Simulation summary

Crystal; System; Method; Remark; Result
the reaction Ta(N(CH3)2)* → Ta(CH3NCH2)* + H* on Si-terminated TaSi2(10-12); -; r2SCAN+rVV10//rev-vdW-DF2; "the same calculation in rev-vdW-DF2 missed its lab check; the barrier may be too low, as DFT didn't follow the whole path"; activation energy (E_a) relative to the adsorbed reactant state 1.14 eV
a-Si3N4 with 4.3 NH2/nm² and 4.3 NH/nm²; "reaction RuCpEt(CO)2 → RuC9H10O2* (in which the surface's Si-N bond parts; RuCpEt(CO)2 = dicarbonyl(cyclopentadienyl)(ethyl)ruthenium) at a full inhibitor layer of acetic acid (bound by AcOH + NH2* → C2H3O2* + NH3; 4.3 per nm²), 1.16 nm² of surface per supercell"; rev-vdW-DF2//r2SCAN+rVV10; "not checked against measurements; its edge-sharing tetrahedra may be unusually reactive; one patch of a glass that a learned potential made; the slab has a lower form"; "E_TS relative to the separated reactants 1.00 eV; barrier height measured from the adsorbed state 1.72 eV; inhibitor-induced shift in transition-state energy (inhibited minus uninhibited surface, each at its best site) 0.61 eV; ΔE_rxn (separated reactants → adsorbed products) -0.27 eV"
amorphous InGaZnO4; "O atom (bonded to 2 In, 1 Ga and 1 Zn; 3.87 Å from the defect) at interstitial H (charge -1; as a hydroxyl; nearest metals Ga at 2.4 Å, In at 2.6 Å, Ga at 2.7 Å, Zn at 2.8 Å and In at 3.3 Å)"; LAK on r2SCAN geometries; "such values missed their lab check; a learned potential made the glass; it may ionize in a larger cell; metals trap two of the electrons, and in HSE06 such forms are almost never as stable as charge +1; the sign means little, as η is near 1"; ¹⁷O QCC (C_Q) 1.84 MHz
OH⁻ attack on a SiH2(OH)-GeH3 cluster representing SiGe with Si–Ge bond rupture in aqueous medium; 3 added explicit waters, c(etchant) = 1 mol/L, along the associative path; ωB97M-V/SMD//B3LYP-D4; this method missed its lab check; "electronic complexation energy (reactant complex minus separated reactants) -74.2 kJ mol⁻¹; relative electronic energy of TS1 (Si–O bond forming, separated reactants = 0) -28.1 kJ mol⁻¹; electronic energy of the first intermediate (adduct) relative to the separated reactants -65.8 kJ mol⁻¹; ΔE_elec of the Si–Ge bond-breaking transition state TS2 vs. separated reactants -62.3 kJ mol⁻¹; E_el(INT2, bond cleaved, new group on the center) − E_el(separated reactants) -102.9 kJ mol⁻¹; third-step (H transfer) transition-state electronic energy relative to the reactants at infinite separation -71.8 kJ mol⁻¹"